First-principles data

2H-WS2 [P63/mmc], C on S's site next to Ta on W's site
functional: r2SCAN meta-GGA
binding energy (positive if they attract) (C_S(0) + Ta_W(-1) → C_S–Ta_W(-1)): -0.21 eV
binding energy (positive if they attract) (C_S(-1) + Ta_W(-1) → C_S–Ta_W(-2)): -0.77 eV